DFT results

[PET-OMat-S+D3(BJ) (machine-learned potential)] monoclinic Al3Ga5As2Sb6 in Pm, no. 6, +2.4% [010] uniaxial strain: mean atomic volume = 28 Å³/atom
[r²SCAN] hexagonal cesium indium oxide (CsInO2) in P63/mmc, no. 194, under an applied pressure of 4 GPa: effective mass of electrons = 0.33 m_0
[PET-OMat-S (machine-learned potential)] orthorhombic Fe2AsSb in Amm2, no. 38, (001) in-plane biaxial strain of +3%: mean atomic volume = 16 Å³/atom
[r²SCAN] orthorhombic Pb2STe in Pmm2, no. 25, (100) in-plane biaxial strain of +1.5%: mean atomic volume = 33 Å³/atom